## Sb2Po2Te (R-3m, rhombohedral)
r²SCAN+rVV10 results
ΔEf: -0.09 eV atom⁻¹